Simulation summary

MACE-MPA-0 (machine-learned potential) gives PbCdS2O6 [Pm, no. 6] an E_form of -1.37 eV/atom.
HSE gives CuGaAsBr [I2_12_12_1, no. 24] (shear strain of +1.12% between the [100] and [010] directions) a calculated bandgap of 0.98 eV.
GGA-PBE predicts that Sr5V5Si6 [Cm, no. 8] (remark: doubtful: it includes the strain energy of another functional's geometry) has an E_form of -0.03 eV/atom.
PET-OMat-S (machine-learned potential) predicts that Ge6SSe5 [C2/m, no. 12] has an E_form of -0.20 eV/atom.
GGA-PBEsol gives PbCdTe2 [R-3m] a length of lattice vector a of 4.393 Å, a lattice parameter c of 21.43 Å, a D_calc of 7.995 g/cc, an average nearest-neighbor distance ⟨dNN⟩ of 3.058 Å, a minimum first-shell distance around Te of 3.011 Å and a largest Te–ligand distance in the first coordination shell of 3.199 Å.
PET-OMAD-S+D3(BJ) (machine-learned potential) gives Ga2SeS [P3m1, no. 156] (ordered P3m1 structure with 0% unlike-atom pairs) a volume of 21.5 A^3/atom.
r²SCAN gives HfZrO4 [C2/m, no. 12] (remark: doubtful) a hole effective mass (harmonic mean over directions) of 5.316 m_0.
PBE0@PBE predicts that AlNbN2Br2 [Pm] (+1% biaxial strain in the (100) plane, other dimensions held) has a calculated bandgap of 3.14 eV.
GGA-PBEsol predicts that Ni3Fe [R-3m] (at 3 GPa) has a length of lattice vector a of 2.446 Å, a lattice parameter c of 24.08 Å, a D_calc of 9.256 g/cc, an average nearest-neighbor distance ⟨dNN⟩ of 2.446 Å, a minimum first-shell distance around Fe of 2.446 Å and a largest Fe–ligand distance in the first coordination shell of 2.453 Å.
GLLB-SC gives HfZr2TiO8 [P2] a calculated direct gap Eg,dir of 5.511 eV.
DFT-LDA predicts that MgZnO2 [R-3m, no. 166] has a polycrystalline shear modulus in the Voigt-Reuss-Hill approximation of 106.2 GPa, a VRH Young's modulus of 267.7 GPa and an E − E(Pmc21) of -80.16 meV per atom.
PET-OMAD-S (machine-learned potential) predicts that Sn5Ge7Si4 [P3m1, no. 156] has a C44 of 24.47 GPa.
MACE-MPA-0 (machine-learned potential) gives MgLaLuO4 [I4mm, no. 107] a volume of 12.7 A^3/atom.
r²SCAN predicts that SrCaV2O6 [Cmcm, no. 63] has a net magnetic moment μ of 0.20 μB per atom.
PET-MAD-S 1.6 (machine-learned potential) gives Pb2HgS3 [P-3m1, no. 164] (remark: without LO-TO splitting) a highest optical phonon frequency at Γ of 236 cm-1.
r²SCAN gives Sn3Si [P-4m2, no. 115] an E_form of 0.11 eV/atom.